DFT results

1. aqueous-phase [WO2(C3H3O4)2(OH)]−, distorted octahedral, singlet, ligand bound by 3 carboxyl O, protonated at carboxyl O ×2; ligand, in any protonation state: malonate: B3LYP-D4/C-PCM with no outer waters length of the shortest bond between W and a carboxyl O of the ligand 2.031 Å, largest distance from W to a coordinated carboxyl O atom 2.327 Å, W–O_oxo distance 1.739 Å, d(W–OH) 1.904 Å